First-principles data

When Ca2Sc3Se6 (C2/m) is calculated with HSE06, the formation energy is -2.0 eV per atom.
When Ag4BaZn4 (I4/m) is calculated with PET-MAD-S 1.6 (machine-learned potential), the formation energy is -0.1 eV per atom.